Ni₂Co₅Fe₇ [P2/m], +1% biaxial strain in the (001) plane by EAM (force field) → E_strain 1.211 meV atom⁻¹, ⟨σ∥⟩ (tension positive) 1.708 GPa
PbSiP₂ [R3m] by DFT-HSE06 → theoretical Eg (direct) 1.294 eV
VZrHfN₃ [P3̄m1] by DFT-PBE → magnetic moment 0.12 μB per atom
aluminum vanadate (AlVO₄) [I4̄m2], +1% biaxial strain in the (100) plane, other dimensions held by TASK → theoretical Eg (direct) 1.156 eV
Sr2InNbO6 [Amm2] by AM05 → theoretical band gap 1.97 eV
MoWP₂I₂ [P6̄m2] by PBE+D3(BJ) → V/N 19.5 Å³/atom
TaZrSr₂O₆ [P4/mmm] by DFT-PBEsol → formation energy -3.16 eV per atom
NbLuP₂I₂ [Pm], +3% biaxial strain in the (100) plane by MACE-MPA-0+D3(BJ) (machine-learned potential) → E_strain 12.76 meV atom⁻¹, ⟨σ∥⟩ (tension positive) 2.405 GPa